- gaseous LaBr2⁺, singlet, cation of: lanthanum dibromide: ωB97X-D3(BJ) harmonic vibrational wavenumber (mode 1 of 3, in increasing order) 54 cm⁻¹, harmonic vibrational wavenumber (mode 2 of 3, in increasing order) 283 cm⁻¹, harmonic vibrational wavenumber (mode 3 of 3, in increasing order) 296 cm⁻¹
- gas-phase dissociation AlMe2(nPr) → AlMe2 + nPr: r²SCAN-D4//ωB97X-D3(BJ) (remark: not checked against measurements) BDE at 0 K 3.01 eV
- MoOBr(ads) → MoO(ads) + Br(ads) on Si-terminated Mo3Si(110): r²SCAN+rVV10//rev-vdW-DF2 (remark: the same calculation in rev-vdW-DF2 missed its lab check) activation energy from the adsorbed reactant 0.78 eV
- β-trisilicon tetranitride, Pt interstitial, total magnetization (μB): 0 for q = +2, 1 for q = +1: DD-r²SCAN (remark: the spin is unsure; a lower electronic state was found; such barriers missed their lab check, and real ones can be far lower) classical hole-capture energy barrier from the crossing of the configuration-coordinate curves, initial charge +1 0.02 eV, Marcus hole-capture barrier, q = +1 0.01 eV
- amorphous In-Ga-Zn oxide (In:Ga:Zn = 1:3:6), O atom (bonded to 1 In and 3 Zn; 3.32 Å from the defect) at an O vacancy (charge +2; the missing O was bonded to 4 Zn; nearest metals Zn at 2.2 Å, Zn at 2.3 Å, Zn at 2.5 Å, Zn at 2.6 Å and Zn at 2.7 Å): r2SCAN meta-GGA (remark: not checked against measurements; a learned potential made the glass; without the cell's charged background, about 0.2 eV higher per unit of positive charge; with the core hole its sign may differ) initial-state ΔBE(O 1s) vs. the O mean in the defect-free film 0.23 eV, O 1s binding energy shift in the initial-state approximation, relative to the same atom without the defect 0.10 eV
- unsupported slab model of β-Ga2O3(001) built from 6 cation layers of the C2/m crystal, 4 H2O adsorbed per side per 37 Å², (2×1) surface unit cell, indices of the 12.2 × 3.0 × 5.8 Å bulk cell: r²SCAN+rVV10 (remark: not checked against measurements) average metal–oxygen bond distance for surface O bonded to 3 cations 1.88 Å, avg. Bader charge of surface O (CN = 3) -1.30 e, average metal–oxygen bond distance for surface O bonded to 4 cations 2.01 Å, avg. Bader charge of surface O (CN = 4) -1.31 e, mean d(M–OH) for surface OH bonded to 1 cation 1.83 Å, mean Bader charge of surface μ_1-OH -0.64 e
- amorphous InGaZnO4, O atom (neighbours Ga at 1.79 Å (which has 4 O), In at 2.02 Å (5 O)), defect-free, quenched sample 8, 1 eV broadening, energy scale calibrated to ZnO's measured peak: LAK with a full core hole on r²SCAN geometries (remark: not checked against measurements; a learned potential made the glass) O K-edge XAS peak cross-section (1st of 3 peaks) 0.82 Mb, peak absorption cross section at the oxygen K edge (2nd peak out of 3) 0.99 Mb, photoabsorption cross-section σ at the 3rd of 3 O K-edge peaks 0.46 Mb
- a-InGaO (In:Ga = 1:5), O atom (bonded to 3 Ga at 1.88 to 1.91 Å), melt-quench model no. 2, without defects: r2SCAN meta-GGA (remark: such values missed their lab check; a learned potential made the glass) ¹⁷O QCC (C_Q) 6.45 MHz, quadrupolar asymmetry parameter ηQ 0.19